DFT results

Crystal  Space group  System  Theory  Surface formation energy of the most stable termination of the (101) facet at the upper limit of the carbon chemical potential [J m⁻²]  Work function Φ of the lowest-energy (101) surface termination at the C-rich limit [eV]
ZrNb3C  Pnma  face: (1 0 1), rich: C  LDA  2.21  3.82